| Compound | Symmetry | System | Method | Remark | Result |
|---|---|---|---|---|---|
| PdAgZn2 | Fm-3m | (110) surface, 6.5 Å film | GGA-PBEsol | - | work function 4.70 eV |
| perovskite CdSnO3 (100) | - | film thickness 11.2 Å | HSE03 | doubtful: it includes the strain energy of another functional's geometry | surface energy 1.16 J/m2 |
| CaPd2InGa (100) | P4/nmm | film thickness 4.3 Å | MS-B86bl | doubtful: it includes the strain energy of another functional's geometry | surface energy 0.90 J/m2 |
| TiPd2Sn (100) | I4/mmm | film thickness 6.4 Å | GGA-PBEsol | - | work function 4.43 eV |
| CsCl2 | C2/m | - | GGA-PBEsol | - | formation energy -1.45 eV/atom |
| Ce2Ni2Sn (010) | Immm | film thickness 8.6 Å | GGA-PBEsol | - | surface energy 1.25 J/m2 |
| Mo2Co2IrSi4 | Cm | - | GGA-PBEsol | - | density of states within about 0.4 eV of the Fermi level 0.597 states/eV per atom; energy of mixing from Mo2Co3Si4 and Mo2Ir3Si4 in the Imm2 structure 23.29 meV/atom |
| Li4ZnCdGe2S8 | Amm2 | - | GGA-PBEsol | doubtful: it relaxed to a cell whose proportions differ from the given one's by over 8% | mean electron effective mass 0.29 m_e |
| Ag2HgSI2 (100) | Cmc2_1 | film thickness 20.3 Å | HSE | - | ionization energy 6.55 eV |
| CdGe2O5 (100) | P-1 | film thickness 9.7 Å | HSE | - | surface energy 1.02 J/m2 |
| Sc2Ni3Zn | P6_3/mmc | - | GGA-PBEsol | - | density of states within about 0.4 eV of the Fermi level 0.652 states/eV per atom; shear modulus (Hill average) 56.68 GPa; Young's modulus (Hill average) 149.9 GPa; elastic constant C11 240.9 GPa; elastic constant C12 76.49 GPa; elastic constant C13 96.49 GPa |
| PdF3 | P321 | - | LDA | - | density of states within about 0.4 eV of the Fermi level 0.562 states/eV per atom |